Simulation summary

tetragonal dizirconium silicide (Zr2Si) [I4/mcm, No. 140] by MS0 -> electronic DOS in a window of about ±0.2 eV centered on the Fermi energy 0.497 states/eV per atom